Within LDA, Ba2IrCu (R3m) is found to have an average DOS within approximately ±0.2 eV of the Fermi level of 0.406 states/eV per atom.

Within GGA-PBEsol, YScSb2O8 (I-4m2) is found to have a total (electronic + ionic) dielectric constant of 17.

Cu3AsSeS3 (R3m, no. 160) was studied in r2SCAN+D4, where its theoretical Eg equals 0.0 eV.

intermetallic WPtCu (P4/nmm, no. 129) was studied in r²SCAN, where its atomic volume equals 14 Å3/atom.

Within SevenNet-l3i5 (machine-learned potential), LiZrNO (Pmmn, no. 59) is found to have an atomic volume of 11 Å3/atom.

Within r²SCAN, MgCdSSe (P3m1, no. 156) (at 4 gigapascals) is found to have a volume strain εV of -6.201 %.

Within GGA-PBEsol, the lutetium ruthenium boride LuRu2B2 (I4/mmm, no. 139) (remark: without LO-TO splitting) is found to have a highest phonon wavenumber at q = 0 (without LO–TO splitting) of 569 1/cm.

Within SevenNet-l3i5 (machine-learned potential), the niobium titanium nitride NbTiN (P4/nmm, no. 129) (remark: without LO-TO splitting) is found to have a highest phonon wavenumber at q = 0 (without LO–TO splitting) of 525 1/cm.

the molybdenum vanadium carbide Mo2VC2 (R-3m, no. 166) was studied in PET-OMat-S (machine-learned potential), where its isotropic shear modulus μ (Hill approximation) equals 115.0 GPa, its polycrystalline Young's modulus (Hill) equals 301.0 GPa, its elastic stiffness constant C11 equals 455.1 GPa, its elastic stiffness constant C12 equals 146.3 GPa, its elastic stiffness constant C13 equals 191.0 GPa and its elastic stiffness constant C33 equals 387.7 GPa.

Within r²SCAN, intermetallic TaFePtPd (I-4m2, no. 119) is found to have a unit-cell edge length a of 3.856 Å, a c-axis lattice parameter of 7.958 Å, a density of 15.11 g/cc, an avg. NN distance rNN of 2.727 Å, a shortest Fe–neighbor distance in the first coordination shell of 2.727 Å and a d_max from Fe to its first coordination shell of 2.770 Å.

Cu2CdGeSeSTe2 (Cm, no. 8) was studied in r²SCAN, where its density equals 5.662 g/cc, its avg. NN distance rNN equals 2.419 Å, its unit-cell edge length a equals 8.340 Å, its b equals 8.396 Å, its c-axis lattice parameter equals 7.023 Å and its β (conventional cell) equals 126.0 degrees.

Within r2SCAN+D3(BJ), intermetallic Sr2GaAl (R3m, no. 160) (remark: doubtful: differences from other cells or methods may come from unequal k-meshes, smearings or other settings; without LO-TO splitting) is found to have a highest phonon wavenumber at q = 0 (without LO–TO splitting) of 316 1/cm.

Within TPSS, the zirconium titanium nitride ZrTiN2 (P-6, no. 174) (remark: doubtful: it includes the strain energy of another functional's geometry) is found to have a formation energy from the elements of -1.4 eV per atom.

Within HSE, intermetallic LaIr (R-3m, no. 166) is found to have a formation energy from the elements of -0.7 eV per atom.

Within r²SCAN, intermetallic AgAuIn2 (P-3m1, no. 164) is found to have a density of 9.813 g/cc, an avg. NN distance rNN of 2.832 Å, a unit-cell edge length a of 4.294 Å, a c-axis lattice parameter of 5.664 Å and an average of the 8 shortest interatomic distances from the Ag site of 2.867 Å.

the lanthanum gold antimonide LaAuSb (P63mc, no. 186) was studied in GGA-PBEsol, where its formation energy from the elements equals -0.9 eV per atom.

Within LDA, GePTe3 (R-3, no. 148) (under biaxial strain of +3% in the (0001) plane) is found to have a lowest optical phonon frequency at Γ (imaginary shown as negative) of 52.40 1/cm.

the scandium gallium aluminum nitride ScGaAlN3 (P-3m1, no. 164) was studied in GGA-PBEsol, where its Debye temperature (elastic) equals 854.8 K.

Within r²SCAN, the tin cadmium selenide Sn5CdSe6 (C2/m, no. 12) is found to have a theoretical minimum direct band gap of 0.295 eV.

Within r2SCANh, the yttrium scandium oxide YScO4 (Cm, no. 8) (+2% (010) biaxial strain, out-of-plane dimension fixed) is found to have a theoretical minimum direct band gap of 5.029 eV.

Within HSE, RbCdIrBrCl5 (P1, no. 1) is found to have a theoretical Eg of 3.7 eV.

intermetallic NbAgCo4 (F-43m, no. 216) (at the lattice parameters of NbAgCu4) was studied in HSEsol, where its average DOS within approximately ±0.2 eV of the Fermi level equals 0.524 states/eV per atom, its spin polarization near the Fermi level equals -45.81 % and its largest atomic spin magnetic moment equals 2.044 μ_B.

Within GGA-PBEsol, intermetallic Co2WAl (P4/mmm, no. 123) is found to have an incompressibility of 250 GPa.

Within SevenNet-l3i5 (machine-learned potential), AgAuCu2Sn8 (I4/mmm) is found to have a lowest optical phonon frequency at Γ (imaginary shown as negative) of 22.53 1/cm.

CsRbCaBrI3 (Imm2, no. 44) was studied in GGA-PBEsol, where its mean clamped-ion dielectric constant equals 3.172 and its directionally averaged long-wavelength refractive index equals 1.781.

SrIn2S2Se2 (Cccm, no. 66) was studied in SG4, where its electron effective mass equals 0.23 m_0.

Within r²SCAN, intermetallic BaAg2PtAu (I4mm, no. 107) (at the lattice parameters of BaMg2PtAu) is found to have an average DOS within approximately ±0.2 eV of the Fermi level of 0.332 states/eV per atom, a Drude plasma energy ħω_p averaged over directions of 4.292 eV, a ħω_p,ab of 3.879 eV, a Drude plasma frequency for light polarized along c of 5.017 eV, a directionally averaged resistivity–mean free path product of 19.75 10⁻¹⁶ Ω m² and an ab-plane ρ × λ of 24.65 10⁻¹⁶ Ω m².

K2MnCl4Br2 (I4/mmm) was studied in r²SCAN, where its atomic volume equals 27 Å3/atom.

intermetallic CdAgZn (P-6m2, no. 187) was studied in PET-MAD-S 1.6 (machine-learned potential), where its isotropic shear modulus μ (Hill approximation) equals 22.68 GPa, its polycrystalline Young's modulus (Hill) equals 62.09 GPa, its elastic stiffness constant C11 equals 134.2 GPa, its elastic stiffness constant C12 equals 69.67 GPa, its elastic stiffness constant C13 equals 48.70 GPa and its elastic stiffness constant C33 equals 113.5 GPa.

K2CaCdBiSb (I212121, no. 24) was studied in SevenNet-l3i5 (machine-learned potential), where its atomic volume equals 36 Å3/atom.

ferroelectric lithium niobate (under biaxial strain of +1% in the (0001) plane) was studied in PET-OMat-S (machine-learned potential), where its strain energy equals 1.389 meV/atom and its ⟨σ∥⟩ (tension positive) equals 1.959 GPa.

Within HSE, LaZrCu2Sb2 (P-3m1) is found to have a formation energy from the elements of -0.7 eV per atom.